GaY$_6$Se$_2$S$_3$(131) in C2/m by r2SCAN+rVV10 → surface energy 0.86 J/m2
AlRu$_{16}$Si$_{15}$(110) in Fm-3m by DFT (r2SCAN) → surface energy 1.80 J/m2
Sn$_4$AlPt$_{15}$(001) in P4/mmm by DFT (r2SCAN) → surface energy 1.79 J/m2
BeZn$_3$Te$_4$(110) in I-42m by r2SCAN+rVV10 → surface energy 0.47 J/m2
Ga$_2$MgSiAs$_4$(001) in I-42m by DFT (r2SCAN) → surface energy 0.86 J/m2
AlTi$_3$O(131) in Cmcm by DFT (r2SCAN) → surface energy 2.02 J/m2
Ba$_{24}$Si$_7$O$_{40}$P(101) in I-4m2 by DFT (r2SCAN) → surface energy 0.79 J/m2
Bi$_2$GaIn(102) in I-42d by r2SCAN+rVV10 → surface energy 0.47 J/m2